First-principles data

At the RPBE level, interstitial-site O at the 70° asymmetric boundary joining (10 -6 -4 1) and (8 -6 -2 -9) grain surfaces in Ru (hcp) (MLIP stability rank 56/137 (rank 1 most stable), solute coverage 0.99 atoms/nm²) (remark: not checked against measurements) shows a segregation energy relative to the most stable bulk Ru site (negative = bound) of -0.92 eV.